We ran r2SCAN on CaMgSi$_2$O$_6$ (C2/c, No. 15) and found that its elastic tensor component C$_{44}$ is 64.6 GPa, its elastic tensor component C$_{55}$ is 52.3 GPa, its elastic tensor component C$_{66}$ is 61.8 GPa, its elastic tensor component C$_{15}$ is 15.8 GPa, its elastic tensor component C$_{25}$ is 5.7 GPa and its elastic tensor component C$_{35}$ is 9.2 GPa.

When SrMg$_2$Sn$_2$O$_7$ (I4/mmm, No. 139) is calculated with r2SCAN, the unsigned quadrupole coupling constant (QCC) of Mg is 6.14 MHz, the highest ν$_{NQR}$(Mg) is 1.84 MHz, the EFG tensor eigenvalue V$_{zz}$ for Sn is -3.86 ×10²¹ V/m² and the asymmetry parameter of the electric field gradient at Sn is 0.00.

When Ta$_2$CoNiIr$_2$Zn$_2$ (P-4m2, No. 115) is calculated with r2SCAN, the ⟨V$_{Bader}$⟩(Ta) is 12.7 Å^3, the ⟨V$_{Bader}$⟩(Co) is 12.3 Å^3, the ⟨V$_{Bader}$⟩(Ni) is 12.5 Å^3, the ⟨V$_{Bader}$⟩(Ir) is 20.3 Å^3 and the ⟨V$_{Bader}$⟩(Zn) is 11.0 Å^3.

When Ca$_2$CoRh$_4$B$_4$ (Fmmm, No. 69) is calculated with r2SCAN, the unsigned quadrupole coupling constant (QCC) of Co is 29.7 MHz, the highest ν$_{NQR}$(Co) is 6.36 MHz, the EFG tensor eigenvalue V$_{zz}$ for B is 0.85 ×10²¹ V/m², the asymmetry parameter of the electric field gradient at B is 0.91, the unsigned quadrupole coupling constant (QCC) of B is 0.830 MHz and the highest ν$_{NQR}$(B) is 0.469 MHz.